| crystal | symmetry | method | modulus of elasticity in shear [GPa] | elastic modulus [GPa] |
|---|---|---|---|---|
| Ti9C2N4 | P-3c1 | GGA-PBEsol | 131 | 330 |
| Ag2HgSnTeSe3 | P1, #1 | r²SCAN | 12 | 34 |
| SbC2N2H5F6 | P21/c | r2SCAN+rVV10 | 10 | 25 |
| HfZr2Sb | I-4 | r²SCAN | 56 | 144 |
| Hf5Sn3C | P63/mcm, #193 | r²SCAN | 79 | 196 |
| sodium erbium tetrafluoride | I41/amd, #141 | r²SCAN | 39 | 102 |
| Cd15Be8NbO24 | P1, #1 | r²SCAN | 36 | 98 |
| PbPo2 | I4/mcm, #140 | r2SCAN+rVV10 | 15 | 39 |
| Sc6Ir2O | P21/c, #14 | r²SCAN | 35 | 94 |
| CsCdAuS2 | Cmme | r2SCAN+rVV10 | 11 | 28 |
| Ba2Cd | I4/mmm | r2SCAN+rVV10 | 9 | 23 |
| Li3Ga(BO3)2 | P-1, #2 | r²SCAN | 41 | 103 |
| In2AlAs3 | I-4m2, #119 | r2SCAN+rVV10 | 33 | 85 |
| ScMg5Pd6 | P2/m | r²SCAN | 25 | 70 |
| Ba2CuZn | P63/mmc, #194 | r²SCAN | 4 | 10 |
| AgAl2AsSe2 | I-4m2, #119 | r2SCAN+rVV10 | 22 | 60 |
| Tl3GeTe3 | P-1 | r2SCAN+rVV10 | 8 | 20 |
| cadmium thioindate | Fd-3m, #227 | r2SCAN+rVV10 | 24 | 65 |
| Mg3TiO2(BO3)2 | Pmc21 | r2SCAN+rVV10 | 74 | 190 |
| SmBiOS2 | P4/nmm | r2SCAN+rVV10 | 30 | 80 |
| BaCoSi2 | Pmmn, #59 | r²SCAN | 33 | 86 |
| LuIrCu | Imma, #74 | r²SCAN | 61 | 163 |
| Cu2GaBSe4 | I-4 | r2SCAN+rVV10 | 40 | 104 |
| Zr5Ti7O24 | Pc, #7 | r²SCAN | 70 | 186 |